{"formula": "amorphous phase of In-Ga-Zn-O with 2:1:1 cation stoichiometry", "case": "O atom (bonded to 1 In and 3 Zn; 3.08 Å from the defect) at interstitial H (charge -1; as H on metal; nearest metals Ga at 1.8 Å, In at 2.1 Å, Zn at 2.6 Å, Zn at 2.7 Å and In at 3.0 Å)", "xc": "LAK on r²SCAN geometries", "remark": "such values missed their lab check; a learned potential made the glass; usually not the lowest form at this charge; the sign means little, as η is near 1", "¹⁷O QCC (C_Q) [MHz]": -3.17}
{"formula": "amorphous phase of In-Ga-Zn-O with 3:1:2 cation stoichiometry", "case": "O atom (bonded to 2 In and 1 Ga; 2.68 Å from the defect) at interstitial H (charge -1; as a hydroxyl; nearest metals Zn at 2.5 Å, Ga at 2.9 Å, In at 2.9 Å, Ga at 2.9 Å and In at 3.0 Å)", "xc": "DFT (r2SCAN)", "remark": "such values missed their lab check; a learned potential made the glass; it may ionize in a larger cell; metals trap two of the electrons, and in HSE06 such forms are almost never as stable as charge +1", "¹⁷O QCC (C_Q) [MHz]": 4.47, "η (EFG)": 0.41}
{"formula": "amorphous In-Ga-Zn oxide (In:Ga:Zn = 1:2:1)", "case": "O atom (bonded to 1 In and 2 Zn at 1.90 to 2.05 Å), defect-free, quenched sample 1", "xc": "DFT (r2SCAN)", "remark": "such values missed their lab check; a learned potential made the glass", "¹⁷O QCC (C_Q) [MHz]": 3.89, "η (EFG)": 0.30}
{"formula": "amorphous In-Zn-O with In:Zn = 1:3", "case": "O atom (bonded to 2 In and 2 Zn; 3.81 Å from the defect) at an O vacancy (charge 0; the missing O was bonded to 2 In and 2 Zn; nearest metals Zn at 1.6 Å, In at 2.0 Å, Zn at 2.2 Å, In at 2.6 Å and Zn at 2.7 Å)", "xc": "HSE06 on r²SCAN geometries", "remark": "such values missed their lab check; a learned potential made the glass; it may ionize in a larger cell", "¹⁷O QCC (C_Q) [MHz]": 2.20}
{"formula": "amorphous InGaZnO4 (cooled at 270 K/ps)", "case": "O atom (bonded to 2 In and 1 Zn; to 2 In, 1 Ga and 1 Zn without the defect; 2.49 Å from the defect) at an O vacancy holding one H (charge +1; as H on metal; the missing O was bonded to 1 In and 2 Ga; nearest metals Ga at 1.8 Å, Ga at 2.0 Å, In at 2.5 Å, In at 3.2 Å and Zn at 3.2 Å)", "xc": "LAK on r²SCAN geometries", "remark": "such values missed their lab check; a learned potential made the glass; includes a lasting rearrangement of the glass", "¹⁷O QCC (C_Q) [MHz]": 5.38}
{"formula": "amorphous In-Ga-Zn oxide (In:Ga:Zn = 1:1:2)", "case": "O atom (bonded to 4 Zn at 1.93 to 2.11 Å), defect-free, quenched sample 1", "xc": "HSE06 on r²SCAN geometries", "remark": "such values missed their lab check; a learned potential made the glass", "¹⁷O QCC (C_Q) [MHz]": 2.11}
{"formula": "amorphous In-Zn oxide (In:Zn = 1:1)", "case": "O atom (bonded to 3 In and 1 Zn at 2.02 to 2.20 Å), defect-free, quenched sample 4", "xc": "r²SCAN with semicore states", "remark": "such values missed their lab check; a learned potential made the glass", "¹⁷O QCC (C_Q) [MHz]": -1.31}
{"formula": "amorphous phase of In-Ga-Zn-O with 10:1:1 cation stoichiometry", "case": "O atom (bonded to 3 In and 1 Ga; 3.91 Å from the defect) at interstitial H (charge -1; as H on metal; nearest metals In at 1.8 Å, In at 2.1 Å, In at 2.9 Å, In at 2.9 Å and In at 3.2 Å)", "xc": "HSE06 on r²SCAN geometries", "remark": "such values missed their lab check; a learned potential made the glass; usually not the lowest form at this charge", "¹⁷O QCC (C_Q) [MHz]": -2.79}
{"formula": "amorphous Ga-Zn oxide (Ga:Zn = 2:1)", "case": "O atom (bonded to 2 Ga and 2 Zn; 3.15 Å from the defect) at interstitial H (charge +1; as a hydroxyl; nearest metals Ga at 2.4 Å, Zn at 2.5 Å, Zn at 2.5 Å, Ga at 2.7 Å and Ga at 2.8 Å)", "xc": "DFT (r2SCAN)", "remark": "such values missed their lab check; a learned potential made the glass", "¹⁷O QCC (C_Q) [MHz]": 4.66, "η (EFG)": 0.48}
{"formula": "amorphous In-Ga-Zn oxide (In:Ga:Zn = 4:1:1)", "case": "O atom (bonded to 2 In and 2 Ga; 3.95 Å from the defect) at an O vacancy (charge +2; the missing O was bonded to 3 In and 1 Ga; nearest metals In at 2.2 Å, Ga at 2.2 Å, In at 2.4 Å, In at 2.7 Å and Zn at 3.0 Å)", "xc": "HSE06 on r²SCAN geometries", "remark": "such values missed their lab check; a learned potential made the glass; includes a lasting rearrangement of the glass", "¹⁷O QCC (C_Q) [MHz]": 4.37}
{"formula": "amorphous phase of In-Ga-Zn-O with 5:1:3 cation stoichiometry", "case": "O atom (bonded to 1 In, 1 Ga and 2 Zn; 3.48 Å from the defect) at interstitial H (charge +1; as a hydroxyl; nearest metals In at 2.5 Å, In at 2.7 Å, Zn at 2.8 Å, In at 2.9 Å and In at 3.0 Å)", "xc": "DFT (r2SCAN)", "remark": "such values missed their lab check; a learned potential made the glass; the sign means little, as η is near 1", "¹⁷O QCC (C_Q) [MHz]": 2.07, "η (EFG)": 0.97}
{"formula": "amorphous In-Ga-Zn oxide (In:Ga:Zn = 4:2:3)", "case": "O atom (bonded to 4 In at 2.16 to 2.39 Å), defect-free, quenched sample 6", "xc": "HSE06 on r²SCAN geometries", "remark": "such values missed their lab check; a learned potential made the glass", "¹⁷O QCC (C_Q) [MHz]": 2.34}
{"formula": "amorphous In-Ga-Zn oxide (In:Ga:Zn = 3:1:1)", "case": "O atom (bonded to 2 In and 2 Ga at 1.89 to 2.47 Å), defect-free, quenched sample 4", "xc": "HSE06 on r²SCAN geometries", "remark": "such values missed their lab check; a learned potential made the glass", "¹⁷O QCC (C_Q) [MHz]": 3.76}
{"formula": "amorphous Ga₂O₃", "case": "O atom (bonded to 3 Ga; 3.37 Å from the defect) at interstitial H (charge +1; as a hydroxyl; nearest metals Ga at 2.4 Å, Ga at 2.5 Å, Ga at 2.6 Å, Ga at 2.7 Å and Ga at 3.2 Å)", "xc": "DFT (r2SCAN)", "remark": "such values missed their lab check; a learned potential made the glass", "¹⁷O QCC (C_Q) [MHz]": 5.72, "η (EFG)": 0.46}
{"formula": "amorphous In-Ga oxide (In:Ga = 1:5)", "case": "O atom (bonded to 3 Ga at 1.85 to 1.96 Å) (the lower in coupling of 2 such), defect-free, quenched sample 1", "xc": "DFT (r2SCAN)", "remark": "such values missed their lab check; a learned potential made the glass", "¹⁷O QCC (C_Q) [MHz]": 4.80, "η (EFG)": 0.35}
{"formula": "amorphous phase of In-Ga-Zn-O with 1:4:1 cation stoichiometry", "case": "O atom (bonded to 2 In and 2 Ga; to 1 In and 2 Ga without the defect; 2.44 Å from the defect) at interstitial H (charge -1; as H on metal; nearest metals Ga at 1.6 Å, Ga at 2.2 Å, Ga at 3.2 Å, Ga at 3.3 Å and In at 3.4 Å)", "xc": "DFT (r2SCAN)", "remark": "such values missed their lab check; a learned potential made the glass; usually not the lowest form at this charge; includes a lasting rearrangement of the glass", "¹⁷O QCC (C_Q) [MHz]": 3.19, "η (EFG)": 0.43}